Crystal & Symmetry & Case & Functional & Remark & Result \\
\hline
Cs₄RbCuSb₂ & R-3m & - & HSE06 & - & calculated largest gap near EF 1.284 eV; calculated HOMO-LUMO gap 1.284 eV \\
Ti₄NbRu₅ & P4/mmm & (1 1 0)-oriented surface, d_slab = 6.5 Å & HSE06 & - & calculated bandgap energy 0.00 eV \\
PtAu₅ & Cmmm & (0 1 0)-oriented surface, d_slab = 6.0 Å & HSE03 & - & electron work function 4.95 eV \\
pseudobrookite-type Sc₂TiO₅ & - & (0 0 1)-oriented surface, d_slab = 15.0 Å & r2SCAN & - & ionization energy 7.58 eV \\
GaGeS & C2/m & - & rev-vdW-DF2 & - & unit-cell edge length a 6.567 angstrom; b-axis length 3.811 angstrom; cell length c 11.08 angstrom; theoretical density 4.262 g/cm³; average nearest-neighbor distance ⟨dNN⟩ 2.395 angstrom; avg. distance from S to its 3 NNs 2.404 angstrom \\
Sr₂Ti₂O₅ & P4/mmm & point defect V_O⁰ (site 1 of 2), supercell size: 36 atoms & WC & - & electronic density of states near the Fermi level (within about 0.4 eV) 0.370 states/eV per atom \\
Sr₄SiGeF₁₆ & C2/m & - & PBEsol & - & heat of formation -3.47 eV atom⁻¹ \\
CrAl & Pnma & point defect Al_Cr⁰ (next to 10 Al and 4 Cr), supercell size: 32 atoms & PBEsol & doubtful: the moment doesn't fit the electron count, so bands are partly filled on this k-mesh & net spin magnetisation per cell 1.348 Bohr magnetons; highest spin moment of any atom 0.944 Bohr magnetons \\
YTaAl & P4/nmm & - & vdW-DF & - & calculated bandgap energy 0.00 eV \\
CuRh₂O₄ & I4₁/amd & point defect Se_O, sublattice concentration 1/16 & SevenNet-l3i5 (machine-learned potential) & - & energy of substitution 2.10 eV \\
Zr5TiZn6 & Cmmm & neutral Zn vacancy (next to 1 Ti, 6 Zn and 7 Zr), 36-atom cell & r2SCAN+rVV10 & - & electronic density of states near the Fermi level (within about 0.4 eV) 0.606 states/eV per atom \\
Li₄Mg₂SiGe & Cmm2 & point defect V_Mg⁰ (site 3 of 3), 32-atom simulation cell, with respect to the elemental phases & PBEsol & doubtful & formation energy 0.39 eV \\
CaPtGe & Imm2 & (1 0 0)-oriented surface, d_slab = 6.5 Å & PBEsol & - & electron work function 3.75 eV \\
Hf₃C₂ & R-3m & - & r2SCAN+SOC & - & calculated bandgap energy 0.00 eV \\
ScCu₅ & F-43m & - & r2SCAN & - & unit-cell edge length a 6.815 angstrom \\
Rb₂PdCl₃I & Amm2 & - & WC & doubtful & hole effective mass (harmonic mean over directions) 2.188 m₀ \\
Sc₂InAlC & P4/mmm & - & SevenNet-l3i5 (machine-learned potential) & - & VRH shear modulus G 51.42 GPa; modulus of elasticity (Hill average) 132.4 GPa; elastic stiffness constant C11 204.5 GPa; elastic stiffness constant C12 21.09 GPa; elastic stiffness constant C13 76.20 GPa; elastic stiffness constant C33 184.1 GPa \\
tetragonal PbO & - & point defect Mo_Pb, sublattice concentration 1/16 & optB86b-vdW & doubtful: the moment doesn't fit the electron count, so bands are partly filled on this k-mesh & net spin magnetisation per cell 1.852 Bohr magnetons; highest spin moment of any atom 1.434 Bohr magnetons \\
LaCrS₃ & Pnma & - & PBEsol+DMFT & - & largest screened d-shell local moment in the paramagnetic phase 3.123 Bohr magnetons; maximum equal-time d-shell moment 3.335 Bohr magnetons \\
ordered GeSe₀.₅Te₀.₅ & Cm & - & GW (G0W0 from PBE) & - & calculated bandgap energy 0.57 eV \\
LaPdCuSn₂ & Cmme & point defect Pt_Pd, sublattice concentration 1/6 & r2SCAN & - & unit-cell edge length a 6.382 angstrom; b-axis length 6.403 angstrom; cell length c 10.85 angstrom; avg. dopant–NN distance (5 neighbors) 2.686 angstrom; volumetric strain based on volume per atom 0.013 % \\
Ga₆AlP₂As₅ & Cm & point defect Zn_Ga (site 6 of 6), sublattice concentration 1/12 & r2SCAN & - & unit-cell edge length a 17.37 angstrom; b-axis length 3.933 angstrom; cell length c 9.720 angstrom; avg. dopant–NN distance (4 neighbors) 2.432 angstrom; volumetric strain based on volume per atom -0.190 % \\
Pd₇Ni & Fm-3m & point defect Hᵢ⁰, supercell size: 32 atoms & r2SCAN & doubtful & net spin magnetisation per cell 12.98 Bohr magnetons \\
LiSrP & P4/nmm & point defect Se_P, sublattice concentration 1/16 & r2SCAN & - & unit-cell edge length a 4.374 angstrom; cell length c 6.821 angstrom; avg. dopant–NN distance (4 neighbors) 2.748 angstrom; volumetric strain based on volume per atom -0.010 % \\
ordered Ta₀.₅Nb₀.₅C & P-6m2 & point defect B_C (next to 3 Nb and 2 Ta), sublattice concentration 1/16 & LDA & doubtful & electronic density of states near the Fermi level (within about 0.4 eV) 0.384 states/eV per atom \\
MnCoGa & I4mm & (1 1 0)-oriented surface, d_slab = 10.4 Å & HSE06 & - & calculated bandgap energy 0.00 eV \\
CaAu₆Ge₂ & P4/mmm & point defect V_Au⁰ (12-fold site), 36-atom simulation cell, with respect to the elemental phases & r2SCAN & doubtful & formation energy 0.26 eV \\
PdPb₂ & I4/mcm & - & MACE-MPA-0 (machine-learned potential) & - & bulk modulus B 61 GPa \\
Cd3STe2 & Imm2 & - & r2SCAN & - & heat of formation -0.63 eV atom⁻¹ \\
Cu₂TiTe₃ & P2₁/m & - & rVV10 & without LO-TO splitting & highest phonon wavenumber at q = 0 (without LO–TO splitting) 257 cm-1 \\
MnFe₂Ni & P3m1 & (11-20)-oriented surface, d_slab = 7.3 Å & vdW-DF-cx & - & electronic density of states near the Fermi level (within about 0.2 eV) 1.032 states/eV per atom; spin polarisation in the vicinity of the Fermi level -61.61 %; highest spin moment of any atom 3.935 Bohr magnetons \\
Ge7C & R3m & neutral Ge vacancy (site 1 of 3), under -1.6% of biaxial strain in the (111) plane, 32-atom cell, Ge-rich & SCAN & doubtful: it includes the strain energy of another functional's geometry & formation energy 1.63 eV \\